DFT results

Li₂I₃BrF₂ [#107] was studied in PBEsol (remark: without LO-TO splitting), where its highest optical phonon frequency at Γ equals 269 cm-1.